Within r2SCAN, Nb₂PtTi [Ama2] is found to have a L* of 86, an a* of -1, a colour coordinate b* of 3 and a C* of 3. AgAl₄Ga₃ [Imm2] was studied in r2SCAN, where its per-atom electron population of the occupied Ag(4d) states equals 9.7, its Ag 4d-band center vs. E_F (occupied states) equals -5.76 eV, its per-atom electron population of the occupied Ga(4s) states equals 1.2, its Ga 4s-band center vs. E_F (occupied states) equals -5.74 eV, its per-atom electron population of the occupied Ga(4p) states equals 2.1 and its Ga 4p-band center vs. E_F (occupied states) equals -3.71 eV.